{"formula": "clean β-Si₃N₄(0001) slab", "case": "surface N atom (bonded to 2 Si, and to Hf of the adsorbate; 0.2 Å below the adsorbate-free surface's top heavy atom; one of 3 alike) beside intact adsorbed HfCp(NMe2)3, adsorption density 0.67 nm⁻²", "xc": "r2SCAN+rVV10", "remark": "the surface is metastable, as it has a lower form; partly dissociated, with a bond stretched by over 18%; at best metastable, as a reacted form is lower", "smallest bonded N–Si distance [Å]": 1.70, "longest N–Si bond length [Å]": 1.76, "N–Hf bond length to the adsorbate [Å]": 2.44}